| crystal | symmetry | method | DOS within ~0.4 eV of EF [states/eV per atom] |
|---|---|---|---|
| La8Ge3Se5 | R-3m | HSE | 0.234 |